Computed values

formula & case & theory & remark & result \\
\hline
Si(100)-(2×1):H with one H per dimer atom versus amorphous SiO$_2$ with 4.1 OH nm⁻² & initial uptake of dichlorobis(cyclopentadienyl)hafnium with no inhibitor, precursor gas at 10 Pa & transition-state theory on HSE06-D3(BJ)//r2SCAN+rVV10 (no better than guessing on published processes) & r2SCAN+rVV10 missed its lab check on sticking probabilities; first steps on ideal surfaces, not a film's selectivity; one patch of a glass that a learned potential made; the limits are for a further step that takes 1 s or no time; the reference surface relaxed to a lower form; the slab has a lower form; this approach missed its lab check on selectivity; uptake on SiO2 may be too low & lower bound of the common logarithm of the H-terminated Si to SiO$_2$ uptake-rate ratio at T = 150 °C -22.3; lower bound of the common logarithm of the H-terminated Si to SiO$_2$ uptake-rate ratio at T = 250 °C -16.3; lower bound of the common logarithm of the H-terminated Si to SiO$_2$ uptake-rate ratio at T = 350 °C -13.4; upper bound on log₁₀[r$_{uptake}$(H-terminated Si)/r$_{uptake}$(SiO$_2$)] at T = 150 °C -11.2; upper bound on log₁₀[r$_{uptake}$(H-terminated Si)/r$_{uptake}$(SiO$_2$)] at T = 250 °C -8.8; upper bound on log₁₀[r$_{uptake}$(H-terminated Si)/r$_{uptake}$(SiO$_2$)] at T = 350 °C -7.1 \\
m-Hf$_{0.5}$Zr$_{0.5}$O$_2$ (100) slab in vacuum (P21/c, 12 cation layers) & Hf planes alternating with Zr planes, no capping or adsorbates & r2SCAN+rVV10 & not checked against measurements; the k-mesh can miss a band edge & electron affinity measured from the bulk E$_C$ to the mean of the two surface vacuum levels 3.55 eV \\
reaction Ir(EtCp)(chd)* + O* → Ir(cyclo[CH2CHCHCHCHCH])(EtCp)* + OH* on Ir(111) precovered with 7.4 O per nm² & 1.61 nm² cell, chd: 1,3-cyclohexadiene & r2SCAN+rVV10//rev-vdW-DF2 & the same calculation in rev-vdW-DF2 missed its lab check on clean surfaces' barriers; the barrier may be too high, as the path starts above the reactants' lowest state; it binds differently on the clean surface; the clean surface's cell may differ in width & transition-state destabilization relative to the clean surface, both energies referenced to the gas (positive = less stable) 0.54 eV \\
4H-SiC & Ti interstitial, 4H polytype, charge 0, spin 1, about Cs symmetry, nucleus: C with 4 Si at 1.80 to 1.97 Å and 1 Ti at 2.14 Å, 2.14 Å from the atom with the most spin, mean of 2 alike & r2SCAN on HSE06 geometries & the ground state is unsure & integrated spin magnetization in the atom's Voronoi volume 0.083 electrons \\
SiH$_3$SiH$_2$SiH$_2$* → SiH$_3$SiH$_2$* + SiH$_2$* on the Si-terminated ZrSi$_2$(021) surface (c < a < b) & - & optB88-vdW//rev-vdW-DF2 & not checked against measurements & reaction energy relative to isolated adsorbed species, without coadsorbate interactions -0.46 eV \\
the gas-phase dissociative ionization e⁻ + RhF2 → RhF + F⁺ + 2 e⁻ & - & r2SCAN-D4//ωB97X-D3(BJ) & not checked against measurements; an electronic state is unsure & thermodynamic threshold (T = 0 K) 22.14 eV \\
an isolated pair of neutral Na and Rb atoms & lowest electronic state found, spin-unrestricted & scalar-relativistic r2SCAN & - & ⟨S²⟩ at 1.8 Å 0.00; ⟨S²⟩ at 2 Å 0.00; ⟨S²⟩ at 2.2 Å 0.00; ⟨S²⟩ at 2.4 Å 0.00; ⟨S²⟩ at 2.6 Å 0.00; ⟨S²⟩ at 2.8 Å 0.00 \\
pair of neutral Te and Xe atoms in vacuum & lowest electronic state found, relative to the separated-atom limit & scalar-relativistic ωB97M-V & not checked against measurements & interaction energy at a separation of 3.75 Å -0.018 eV \\
amorphous InGaZnO4 of low density (4.75 g/cm³) & O atom (bonded to 1 In, 1 Ga and 1 Zn; 3.24 Å from the defect) at an O vacancy (charge 0; the missing O was bonded to 2 In and 1 Ga; nearest metals Ga at 1.4 Å, In at 1.7 Å, In at 2.3 Å, Ga at 3.3 Å and Zn at 3.8 Å) & r2SCAN & such values missed their lab check; a learned potential made the glass & C_Q(¹⁷O) 4.55 MHz; asymmetry parameter of the nuclear quadrupole interaction 0.88 \\
bare (001) surface of the monoclinic polymorph of HfO$_2$ & ordered monolayer of the amine C10H6F17N (R-NH2 → RNH2*, R = 1H,1H,2H,2H-perfluorodecyl), 3.79 molecules/nm², 1 per cell & rev-vdW-DF2 & this kind of calculation missed its lab check; such tilts were far too large & off-normal tilt of the molecular chains 5 deg \\
W(110)/w-Al$_{0.67}$Sc$_{0.33}$N(0001)/W(110) capacitor in short circuit & film thickness: 6 cation planes, alloy order: zigzag minority-cation chains, electrodes: bcc W strained to the film, interfaces: abrupt, single domain & TASK on r2SCAN+rVV10 geometries & the same calculation in HSE06 missed its lab check; the film is so thin that its interfaces distort its middle & conduction-band offset from the electrode Fermi level (P away from the interface) 1.22 eV; Φ$_n$ (P pointing toward the interface) 1.88 eV; p-type SBH (polarization away from the interface) 2.73 eV; depth of the valence-band maximum below the electrode Fermi level (P toward the interface) 2.08 eV \\
gaseous Zn(CH2tBu)Cl & name: chloro(neopentyl)zinc & ωB97X-D3(BJ) & - & E$_{ZPE}$ 4.110 eV \\